DFT results

GLLB-SC run on caesium peroxide (CsO) (No. 71), (001) plane strained biaxially by +2.4% finished: calculated Eg^dir = 4.726 eV